HSE run on anatase TiO2 in I41/amd, Al–N defect pair (Al_Ti–N_O), in its lowest form at each charge (remark: an unsure charge correction; the supercell may bias an open shell's anisotropy; not checked against measurements) finished: formation energy relative to the unstrained crystal at +1.5% hydrostatic volume strain, charge +1, Fermi energy at the valence band edge = -171 meV, change in defect formation energy at +1% strain under uniaxial stress along [100] for charge state +1, most favorable orientation, Fermi level at the VBM = -73 meV